At the HSE06-D3(BJ)//r²SCAN+rVV10 level, the reaction O-H* + Ru(tmm)(CO)3 → O-Ru(CO)3(tmm·H)* (Ru(tmm)(CO)3 = tricarbonyl(trimethylenemethane)ruthenium) on monoclinic HfO₂(001) after amination to coverages of 3.8 nm⁻² bridging NH₂ and 3.8 nm⁻² bridging OH (1.06 nm² of surface per supercell) (remark: r2SCAN+rVV10 missed its lab check on barriers; a lower path may exist; crowded by its periodic images; the slab has a lower form) shows a transition-state energy relative to the separated reactants of 1.87 eV.

According to transition-state theory on r²SCAN+rVV10, the reaction HfCl4 → HfCl3* + Cl* at a full inhibitor layer of CF3C2H4SH (bound by CF3C2H4SH → C3H4SF3* + ½ H2; 6.1 per nm²) on bare W(110) (1.48 nm² cell, gas at 10 Pa) (remark: not checked against measurements; a higher saddle may lie on the way; a product has no bond to the surface, and might desorb; an inhibitor lifts off the surface, over an unknown barrier; from a constrained structure, not a true saddle; includes a rearrangement of the surface; the inhibitors move aside, over an unknown barrier; the top may be a constrained point on the way into the layer; with estimated vibrations) has a log10 of the net turnover frequency in s⁻¹ at 150 °C, neglecting competing reactions of -31.6, a log10 of the net turnover frequency in s⁻¹ at 250 °C, neglecting competing reactions of -25.8 and a log10 of the net turnover frequency in s⁻¹ at 350 °C, neglecting competing reactions of -21.9.

According to transition-state theory on rev-vdW-DF2//r²SCAN+rVV10, the reaction HfCl4 → HfCl3* + Cl* at a full inhibitor layer of (dimethylamino)trimethylsilane (bound by SiMe3(NMe2) → SiC5H14N* + ½ H2; 1.9 per nm²) on clean Cu(110) surface (lateral cell area 1.08 nm², under 10 Pa of gas) (remark: not checked against measurements; a product has no bond to the surface, and might desorb; from a constrained structure, not a true saddle; the inhibitors move aside, over an unknown barrier; the product can fall back, so it assumes a further step that takes 1 s; with estimated vibrations) has a log10 of the net turnover frequency in s⁻¹ at 150 °C, neglecting competing reactions of -4.6, a log10 of the net turnover frequency in s⁻¹ at 250 °C, neglecting competing reactions of -6.1 and a log10 of the net turnover frequency in s⁻¹ at 350 °C, neglecting competing reactions of -7.1.

According to transition-state theory on r²SCAN+rVV10, the reaction Ru(EtCp)2 → Ru(EtCp)* + EtCp* (Ru(EtCp)2 = bis(ethylcyclopentadienyl)ruthenium) on Mo(110)-(2×1)-O (0.5 ML, threefold hollow sites) (lateral cell area 1.12 nm², under 10 Pa of gas) (remark: this method missed its lab check on sticking probabilities; a higher saddle may lie on the way; crowded by its periodic images; with estimated vibrations) has a log10 A (s⁻¹), reaction from the adsorbed state, 250 °C of 12.6.